{"compound": "Sc2Te3", "space_group": "P-1", "system": "neutral Te vacancy (site 3 of 6), 40-atom cell, Sc-rich", "method": "MACE-MPA-0 (machine-learned potential)", "formation energy [eV]": 0.12}
{"compound": "Sc₄CSe₃", "space_group": "Cmmm, no. 65", "system": "neutral C vacancy (V_{C}), calculated in a cell of 32 atoms", "method": "rev-vdW-DF2", "density of states within about 0.4 eV of the Fermi level [states/eV per atom]": 0.431}
{"compound": "NiCl₂", "space_group": "P6₃mc, no. 186", "system": "2D sheet, 3-layer", "method": "HISS", "hole mass (harmonic mean over directions) [m_e]": 0.783, "largest spin moment on one atom [μB]": 1.713}
{"compound": "AlFe₂", "space_group": "I4₁/amd, no. 141", "method": "DFT-PBEsol", "computed band gap [eV]": 0.00}
{"compound": "ScAlNa₂Se₄", "space_group": "P2/m, no. 10", "method": "B3PW91", "computed band gap [eV]": 2.18}
{"compound": "ZrHf₃O₈", "space_group": "C2/m, no. 12", "system": "neutral O vacancy (V_{O}) (site 3 of 3), calculated in a cell of 36 atoms", "method": "DD-RSH-CAM", "computed widest gap near the Fermi level [eV]": 3.622, "computed gap between filled and empty levels [eV]": 2.834}
{"compound": "PtCaSi", "space_group": "Pnma, no. 62", "system": "(010) face, 8.7 Å thick", "method": "r2SCAN+SOC", "remark": "doubtful: it includes the strain energy of another functional's geometry", "surface energy [J/m2]": 1.09}
{"compound": "NbB₂", "space_group": "P6₃/mmc, no. 194", "method": "DFT-HSE06", "volume [Å³/atom]": 9.7}
{"compound": "GeSi6C", "space_group": "R3m", "system": "Ga substituting for Ge, 1 in 4", "method": "DFT (LDA)", "density of states within about 0.4 eV of the Fermi level [states/eV per atom]": 0.126}
{"compound": "BiSrLi", "space_group": "P4/nmm, no. 129", "system": "(100) face, 9.6 Å thick", "method": "DFT-PBEsol", "surface energy [J/m2]": 0.73}
{"compound": "CdV₂Br₆", "space_group": "C2/m, no. 12", "method": "r2SCAN+D3(BJ)-ATM", "remark": "not the ground state; doubtful", "hole mass (harmonic mean over directions) [m_e]": 5.265}
{"compound": "TlHg", "system": "(110)-oriented film, ~11 Å thick", "method": "DFT-PBEsol", "remark": "doubtful", "density of states within about 0.2 eV of the Fermi level [states/eV per atom]": 0.470}
{"compound": "PtLa₂Se", "space_group": "P6₃/mmc, no. 194", "system": "(112̄0) face, 4.1 Å thick", "method": "vdW-DF2", "electron affinity [eV]": 3.62}
{"compound": "Au9Ag2Sn", "space_group": "P4/mmm", "method": "vdW-DF3-opt2", "density of states within about 0.4 eV of the Fermi level [states/eV per atom]": 0.341}
{"compound": "PdMgCa", "space_group": "Pnma, no. 62", "system": "(010) face, 8.6 Å thick", "method": "DFT-r2SCAN", "mean distance to the nearest neighbour [Å]": 2.774, "distance between the film's outermost nuclei [Å]": 6.530, "shortest distance between two atoms [Å]": 2.629}
{"compound": "Al₆Cu₂CoRh", "space_group": "P3m1, no. 156", "system": "(112̄0) face, 8.1 Å thick", "method": "vdW-DF", "computed band gap [eV]": 0.00}